Simulation summary

Cu atom inserted into amorphous Zr₂Al₂O₇, charge state +2, E_F at midgap, averaged over the lowest-energy site of each cell; DFT (r2SCAN) (remark: not checked against measurements; a learned potential made the glass; the glass settled further in some cells); heat of solution relative to bulk Cu 1.50 eV; solution energy relative to an isolated Cu atom -2.40 eV
NiSi (Pnma), Mn on Si's site, rich limits set by the pure elements or spontaneous vacancies, ignoring other compounds; PBEsol on r2SCAN geometries (remark: not checked against measurements); dissolution energy of Mn from bulk Mn (Ni-rich) 0.55 eV; dissolution energy of Mn from bulk Mn (Si-rich) 1.73 eV
an extra In atom in amorphous Al2O3, charge 0, mean over cells' lowest sites; DFT (r2SCAN) (remark: not checked against measurements; a learned potential made the glass); heat of solution relative to bulk In 2.77 eV; solution energy relative to an isolated In atom 0.38 eV
hydrogenated amorphous carbon (a-C:H) with 36% H (modelled as C96H54), one CH4 molecule, at one cell's lowest site, centred 2.32 Å from the nearest atom of the undisturbed glass, closest contact H to H 1.84 Å; rev-vdW-DF2 on r2SCAN+rVV10 geometries (remark: not checked against measurements; the glass is a bond-switching model); ΔE_sol (free gas → dissolved state, negative if exothermic) 0.47 eV
cubic Ir (No. 225), Ti_Ir center; PBEsol on r2SCAN geometries (remark: not checked against measurements); heat of solution of Ti from bulk titanium -2.82 eV
a-SiO₂ with one OH per six Si and one extra Zn atom, charge state +1, E_F at midgap, averaged over the lowest-energy site of each cell; r2SCAN+rVV10 on r2SCAN geometries (remark: not checked against measurements; the glass is a bond-switching model); heat of solution relative to bulk Zn 1.56 eV; solution energy relative to an isolated Zn atom -0.13 eV
single Cu interstitial in amorphous SiOₓ, x = 1.5, charge 0 e, most stable site in each amorphous cell, cell-averaged; r2SCAN+rVV10 on r2SCAN geometries (remark: not checked against measurements; the glass is a bond-switching model; the glass settled further in some cells); heat of solution relative to bulk Cu 2.36 eV; solution energy relative to an isolated Cu atom -1.78 eV
cubic W (No. 229), Na_W center; optB86b-vdW on r2SCAN geometries (remark: not checked against measurements); heat of solution of Na from bulk sodium 3.50 eV
trigonal Ta₂N (No. 162), Mn_Ta center; RPBE on r2SCAN geometries (remark: not checked against measurements); dissolution energy of Mn with elemental bulk Mn and Ta as reference states 1.36 eV
cubic Cu (No. 225), Clᵢ center, Cl absorbed from Cl₂ gas into its preferred site, coordinated to 6 Cu; RPBE on rescaled r2SCAN geometries (remark: not checked against measurements; the small cell strains the interstitial, raising its energy); energy of solution ΔE_sol (ZPE not included) 3.95 eV; ΔE_sol (with r2SCAN ZPE correction) 3.98 eV
cubic TiN (No. 225), F trapped at a vacancy of Ti, 3 Ti and 4 N around the F atom, energy to form the vacancy counted, F₂ gas as the F source, removed Ti placed in a pure Ti reservoir; PBEsol on rescaled r2SCAN geometries (remark: not checked against measurements); energy of solution ΔE_sol (ZPE not included) 4.37 eV; ΔE_sol (with r2SCAN ZPE correction) 4.42 eV
a-Y₂O₃, one H2O molecule, guest in the most stable position of one cell, its centre 2.45 Å from the nearest atom of the empty glass, nearest guest–host pair H–O at 1.54 Å; rev-vdW-DF2 on r2SCAN+rVV10 geometries (remark: not checked against measurements; a learned potential made the glass; for the intact gas, which may also react with the glass); ΔE_sol (free gas → dissolved state, negative if exothermic) -1.05 eV